Simulation summary

We ran HSE on a neutral missing scandium atom (site 2 of 3) in Al4AuSc5 in P4/mmm (40-atom cell) and found that its density of states N(E) averaged over approximately E_F ± 0.4 eV is 0.429 states/eV per atom. When hafnium replacing yttrium in CrB-type SiY (1 in 16) is calculated with r²SCAN, the density of states N(E) averaged over approximately E_F ± 0.4 eV is 0.480 states/eV per atom. When neutral zinc on the magnesium site (next to 8 Ba and 6 Mg) in ordered BaMg0.75Zn0.25 in P4/mmm (32-atom cell) is calculated with HSE, the density of states N(E) averaged over approximately E_F ± 0.4 eV is 0.791 states/eV per atom. When AgGaSn2 in P4/mmm is calculated with DFT-LDA, the density of states N(E) averaged over approximately E_F ± 0.4 eV is 0.387 states/eV per atom. We ran HISS on tin replacing aluminum (site 3 of 4) in Al7Rh2Ru5 in P2/m (1 in 14) and found that its density of states N(E) averaged over approximately E_F ± 0.4 eV is 0.249 states/eV per atom. When Ru4SbY3 in C2/m is calculated with GGA-PBEsol, the density of states N(E) averaged over approximately E_F ± 0.4 eV is 0.592 states/eV per atom. We ran rSCAN on Ge3La4 in I-43d (remark: doubtful) and found that its density of states N(E) averaged over approximately E_F ± 0.4 eV is 0.410 states/eV per atom. We ran r²SCAN+SOC on W16Ge4GaSi27 in I4mm and found that its density of states N(E) averaged over approximately E_F ± 0.4 eV is 0.161 states/eV per atom. When Mo2S7SeTa2 in Cm is calculated with rev-vdW-DF2, the density of states N(E) averaged over approximately E_F ± 0.4 eV is 0.492 states/eV per atom. When delta-Al3Pd2 is calculated with optB88-vdW, the density of states N(E) averaged over approximately E_F ± 0.4 eV is 0.234 states/eV per atom. When neutral vanadium on the germanium site in GeMn4SiV2 in P4/mmm (32-atom cell) is calculated with vdW-DF-cx, the density of states N(E) averaged over approximately E_F ± 0.4 eV is 0.753 states/eV per atom, the near-E_F spin polarization is -21.44 %, the net spin magnetic moment per cell is 4.103 μB and the largest local magnetic moment (spin contribution) is 0.455 μB. We ran r²SCAN+SOC on BHf4N3 in Pm-3m and found that its density of states N(E) averaged over approximately E_F ± 0.4 eV is 0.260 states/eV per atom. When aluminum replacing nickel in FeNiPt2 in P4/mmm (1 in 8) is calculated with GGA-PBEsol, the density of states N(E) averaged over approximately E_F ± 0.4 eV is 0.948 states/eV per atom, the near-E_F spin polarization is -56.11 %, the net spin magnetic moment per cell is 36.09 μB and the largest local magnetic moment (spin contribution) is 3.178 μB. When scandium replacing molybdenum in δ1-MoN (25% Sc) is calculated with HSE, the density of states N(E) averaged over approximately E_F ± 0.4 eV is 0.191 states/eV per atom. We ran GGA-PBEsol on Mn4RuTi5 in P4/mmm and found that its density of states N(E) averaged over approximately E_F ± 0.4 eV is 0.991 states/eV per atom, its near-E_F spin polarization is -33.43 % and its largest local magnetic moment (spin contribution) is 0.921 μB. When a neutral missing palladium atom in CaCuGaPd in R3m (32-atom cell) is calculated with r²SCAN, the density of states N(E) averaged over approximately E_F ± 0.4 eV is 0.432 states/eV per atom. We ran HSE on a neutral La interstitial in BaLaTe2 in P63/mmc (32-atom cell) and found that its density of states N(E) averaged over approximately E_F ± 0.4 eV is 0.443 states/eV per atom. We ran SOGGA on a neutral missing silicon atom in Nb4SiZn in P4/mcc (24-atom cell) and found that its density of states N(E) averaged over approximately E_F ± 0.4 eV is 0.816 states/eV per atom. We ran r²SCAN+SOC on zinc replacing germanium in GeHf2 in I4/mcm (1 in 8) and found that its density of states N(E) averaged over approximately E_F ± 0.4 eV is 0.531 states/eV per atom. We ran AM05 on scandium replacing hafnium in AlFe3Hf2 in P6_3/mmc (1 in 12) and found that its density of states N(E) averaged over approximately E_F ± 0.4 eV is 0.696 states/eV per atom, its near-E_F spin polarization is 0.06 %, its net spin magnetic moment per cell is 19.97 μB and its largest local magnetic moment (spin contribution) is 1.402 μB. We ran r²SCAN+SOC on a neutral N vacancy in Hf3SnN2 in P63/mmc (36-atom cell) and found that its density of states N(E) averaged over approximately E_F ± 0.4 eV is 0.300 states/eV per atom. We ran optB88-vdW on potassium replacing barium (12-fold site) in Ba8IrSr6 in R-3 (1 in 16) and found that its density of states N(E) averaged over approximately E_F ± 0.4 eV is 0.956 states/eV per atom. When a neutral missing vanadium atom (site 2 of 2) in RbSe2V in Fddd (32-atom cell) is calculated with r²SCAN, the density of states N(E) averaged over approximately E_F ± 0.4 eV is 0.332 states/eV per atom, the near-E_F spin polarization is -3.06 %, the net spin magnetic moment per cell is 6.19 μB and the largest local magnetic moment (spin contribution) is 1.540 μB. When sulfur replacing nitrogen in GeN2Ti3 in P6_3/mmc (1 in 16) is calculated with HSE, the density of states N(E) averaged over approximately E_F ± 0.4 eV is 0.339 states/eV per atom.